Simulation summary

1. Ba4YbRu3O12 (Cm), at 300 K: DFT (r2SCAN) upper cut-off frequency enclosing 50% of the integrated spectral thermal conductivity κ(ω) for 100 nm grains 58 1/cm, upper cut-off frequency enclosing 90% of the integrated spectral thermal conductivity κ(ω) for 100 nm grains 195 1/cm
2. Y4N2S3 (C2/m, no. 12), 300 K: DFT (r2SCAN) upper cut-off frequency enclosing 50% of the integrated spectral thermal conductivity κ(ω) for 100 nm grains 89 1/cm, upper cut-off frequency enclosing 90% of the integrated spectral thermal conductivity κ(ω) for 100 nm grains 192 1/cm
3. fingerite (Cu11V6O26), 300 K: DFT (r2SCAN) upper cut-off frequency enclosing 50% of the integrated spectral thermal conductivity κ(ω) for 100 nm grains 55 1/cm, upper cut-off frequency enclosing 90% of the integrated spectral thermal conductivity κ(ω) for 100 nm grains 209 1/cm
4. Cu2CdGeSe3S (Cm, no. 8), 300 K: DFT (r2SCAN) upper cut-off frequency enclosing 50% of the integrated spectral thermal conductivity κ(ω) for 100 nm grains 36 1/cm, upper cut-off frequency enclosing 90% of the integrated spectral thermal conductivity κ(ω) for 100 nm grains 83 1/cm